Simulation summary

Bi₃SbTe₆ [R3m], -2% (0001) biaxial strain by DFT-LDA -> calculated E_g^dir 0.197 eV